## Nb4N5 (1 3 0) surface [I4/m, #87]
DFT (r2SCAN) results
electron work function: 3.3 eV

## Sc3Se2S [Immm, #71]
DFT (r2SCAN) results
elongation of the Wulff shape: 1.01
flatness of the equilibrium crystal shape: 1.03
Wulff area ratio A_{hkl}/A_total for the dominant form: 66 %
average surface energy γ_avg of the Wulff particle: 0.51 J m-2
energy of formation for a particle 5 nanometres in size: -1.817 eV atom⁻¹
ECS sphericity: 0.81

## Pd13Si2 [P-1], (11-2) surface
BEEF-vdW, on RPBE's structures results
E_ads(H) from BEEF-vdW: -0.41 eV
E_ads(O) from BEEF-vdW: 0.47 eV
difference in adsorption energies ΔE_ads(H) − ΔE_ads(O) at the BEEF-vdW level: -0.88 eV

## InScS3 [P-1, #2]
r2SCAN+rVV10 results
volume: 23 Å3/atom

## Zr3C [R-3m, #166], Cu in dilute solid solution
DFT (r2SCAN) results
Cu solution energy E_sol: 0.46 eV
solution enthalpy ΔH_sol of Cu at the solid solubility limit: 0.85 eV
relaxation volume of the Cu solute: -7.4 Å3
excess of the dissolution enthalpy at saturation over its element-referenced value: 0.39 eV

## HfSc4N4 [I4/m, #87]
DFT (r2SCAN) results
bulk modulus K: 179 GPa

## Pd5ScTe (0 0 1) surface [P4/mmm, #123]
DFT (r2SCAN) results
DFT-r2SCAN adsorption energy of atomic oxygen: 1.91 eV
CO adsorption energy (r2SCAN): -1.40 eV
r²SCAN adsorption energy difference ΔE_O − ΔE_CO: 3.302 eV

## lithium hafnate (Li2HfO3) [Cmmm, #65]
DFT (r2SCAN) results
modulus of rigidity (G): 48 GPa
Young's modulus of elasticity: 128 GPa